DFT results

corundum (aluminum(III) oxide), phosphorus substituting for aluminum, uncharged defects, concentration 1×10^20 cm^-3 by PBEsol (partly with r2SCAN force constants) + T-matrix and Boltzmann transport (remark: the same calculation in r2SCAN missed its lab check) => mean phonon-defect scattering rate (2 THz) 0.79 ns⁻¹, mean phonon-defect scattering rate (3 THz) 5.3 ns⁻¹, mean phonon-defect scattering rate (4 THz) 29 ns⁻¹, mean phonon-defect scattering rate (6 THz) 180 ns⁻¹, mean phonon-defect scattering rate (8 THz) 140 ns⁻¹, mean phonon-defect scattering rate (12 THz) 130 ns⁻¹
elemental silicon, magnesium interstitial, q = +2, without phonon-carrier scattering by r2SCAN + T-matrix and Boltzmann transport (remark: this method missed its lab check on dopants that give free carriers) => threshold defect concentration (lowering the lattice thermal conductivity at 300 K by 10%) 1.9e+19 cm⁻³, threshold defect concentration (lowering the lattice thermal conductivity at 300 K by 50%) 3.5e+20 cm⁻³
the Σ31 (7-32)[11-2] symmetric tilt grain boundary in fcc Al by PBEsol + Landauer transport (remark: the same calculation in r2SCAN missed its lab check) => specific resistance 0.268 fΩ m², mean electron reflection probability 28.8 %, Landauer conductance per area 1.074 ×10¹⁵ S/m²
α-cristobalite SiO2(101) with 4.9 single silanols per nm², surface O atom (bonded to Si, and to Hf of the adsorbate; level with the adsorbate-free surface's top heavy atom) beside the adsorbed product of the step O-Hf(MeCp)2(OMe)* + O3 → O-Hf(MeCp)(OMe)(MeCpO3)* (earlier: Hf(MeCp)2Me(OMe) binds at O-H and loses Me as CH4), coverage 0.61 per nm² by PBEsol ΔSCF on r2SCAN+rVV10 geometries (remark: its lab check passed, but had no case like this; the product may have lower forms) => core-level O 1s binding energy (from the vacuum level of the adsorbate-free surface, calibrated to one measured line) 536.72 eV, core-level O 1s binding-energy shift (relative to the substrate's own line) -1.22 eV
reaction Al(CH3CH(CH2)CH3)3Br* → Al(CH3CH(CH2)CH3)2Br* + CH3CH(CH2)CH3* on Al-terminated γ-TiAl(110) by optB88-vdW//rev-vdW-DF2 (remark: this method puts whole depositions too far uphill) => reaction energy (each species adsorbed separately) -0.17 eV
monoclinic hafnium(IV) oxide, indium–vacancy defect pair (In_Hf–Va_O), charge 0, spin 1/2, on the O site with 3 Hf at a mean 2.08 Å, about C1 symmetry, nucleus: Hf with 6 O at 1.99 to 2.22 Å, 3.26 Å from the atom with the most spin by DD-PBE0 on HSE06 geometries (remark: this charge is never the stable one) => net spin on the atom (in its Voronoi cell) 0.104 electrons
wurtzite ZnO with Mg on 33.3% of the cation sites, (0001) film at +1% biaxial strain, one quasi-random Zn32Mg16O48 cell, uniform polarization reversal through the layered hexagonal structure by r2SCAN+rVV10 (remark: not checked against measurements) => switching barrier 146.3 meV per formula unit, energy of the reversed state relative to the start, with the dopants left in place -0.1 meV per formula unit
polar orthorhombic (Pca21) Hf₀.₅Zr₀.₅O₂ with Sr on 3.12% of the cation sites and compensating vacancies on 1.56% of the O sites, (001) epitaxial film, +3% biaxial strain, alloy modeled by one Zr₁₆Hf₁₅SrO₆₃ SQS by r2SCAN+rVV10 => density 7.702 g/cm³, effective polar phonon frequency 265 cm-1